When the band of the symmetric C-H stretch of CH3 bonded to In (2 modes per cell) at the reacting site after the step O-H* + InMe3 → O-InMe2* + CH4 on hydroxylated monoclinic HfO$_2$(-111) with terminal and bridging OH densities of 2.3 and 2.3 nm⁻² respectively (cell area 1.3 nm²) is calculated with PBEsol (remark: such values missed their lab check in r2SCAN+rVV10; another conformer than in r2SCAN+rVV10; noisy force constants; the product may have lower forms), the intensity-weighted mean harmonic frequency is 2957 cm-1.